r²SCAN run on monoclinic YSc3Al2N6 (C2/m, No. 12), neutral N-site vacancy (next to 3 Al, 2 Sc and 1 Y), pure-element reservoirs, 36-atom supercell finished: defect formation energy = 3.8 eV
PET-OMat-S (machine-learned potential) run on orthorhombic In2TeS (Pmn21, No. 31), neutral antisite S on the In sublattice (next to 1 In, 1 S and 2 Te), pure-element reservoirs, 32-atom supercell (remark: doubtful: it relaxed to a cell whose proportions differ from the given one's by over 8%) finished: defect formation energy = 1.9 eV
r²SCAN+D3(BJ) run on rhombohedral Sc2GaAl2N5 (R3m, No. 160), neutral Sc-site vacancy (site 2 of 2), pure-element reservoirs, 40-atom supercell finished: defect formation energy = 9.5 eV
SCAN run on monoclinic Bi3AsS3 (P21/m, No. 11), neutral As-site vacancy, pure-element reservoirs, 28-atom supercell (remark: doubtful: it includes the strain energy of another functional's geometry) finished: defect formation energy = 1.3 eV
r²SCAN run on V6WMo (Amm2), neutral H interstitial, 32-atom cell, from the pure elements finished: defect formation energy = -0.2 eV
HSE run on hexagonal SrPd6Si4 (P-6m2, No. 187), neutral Pd-site vacancy (11-fold site), pure-element reservoirs, 33-atom supercell (remark: doubtful: it includes the strain energy of another functional's geometry) finished: defect formation energy = 2.4 eV
r²SCAN+D3(BJ) run on orthorhombic In8N3As5 (Pmm2, No. 25), neutral antisite In on the As sublattice (site 2 of 3), pure-element reservoirs, 32-atom supercell finished: defect formation energy = 2.0 eV
optPBE-vdW run on monoclinic Mn2Fe4PdNi5 (P2/m, No. 10), neutral Ni-site vacancy (next to 6 Fe, 2 Mn, 3 Ni and 1 Pd), pure-element reservoirs, 24-atom supercell (remark: doubtful: it includes the strain energy of another functional's geometry) finished: defect formation energy = 1.8 eV
GGA-PBEsol run on CaIn2SnO6 (R3), neutral F interstitial, 30-atom cell, from the pure elements finished: defect formation energy = 0.0 eV
PET-OMAD-S (machine-learned potential) run on tetragonal Sr2Au3AgGa4 (P-4m2, No. 115), neutral Au-site vacancy (5-fold site), pure-element reservoirs, 30-atom supercell finished: defect formation energy = 1.6 eV
MACE-MPA-0 (machine-learned potential) run on monoclinic HfPdSi (P21/m, No. 11), neutral Pd-site vacancy (next to 5 Hf, 3 Pd and 4 Si), pure-element reservoirs, 36-atom supercell finished: defect formation energy = 2.3 eV
r²SCAN+D3(BJ) run on monoclinic Rb2LaBiSe4 (P2/m, No. 10), neutral Rb-site vacancy (site 2 of 2), pure-element reservoirs, 32-atom supercell finished: defect formation energy = 3.9 eV